Calculated properties

1. Ta2W3Si10 (tantalum tungsten silicide) (I4/mmm): r²SCAN+rVV10 volumetric mass density 9.62 g/cm^3, energy above the convex hull of competing phases 31 meV/atom, atomisation energy per atom 6.37 eV atom⁻¹, DOS at the Fermi level 0.18 per eV per atom
2. LiSr2Ge3 (lithium strontium germanide) (Fddd): r²SCAN+rVV10 transport spin polarization (negative if minority spins dominate) 0.00 %, rms electron velocity at the Fermi level 2.11 10⁵ m/s, minimum plasma frequency over all directions 0.65 eV, electron mean free path–resistivity product λρ_0 166.5 10⁻¹⁶ Ω m², best-axis ρλ product 111.8 10⁻¹⁶ Ω m², ρλ along the worst axis 238.7 10⁻¹⁶ Ω m²
3. Rh2Ge (rhodium germanide) (Fm-3m), (100) slab: r²SCAN surface energy 1.79 J/m^2
4. Ti4V4Fe14NiBeSi8 (F-43m), double counting: fixed, bands: r2scan, kelvin: 600: r²SCAN+DMFT at 600 K with a fixed double counting sensitivity of the electrical resistivity to a factor-of-ten decrease in the assumed scattering rate 60 %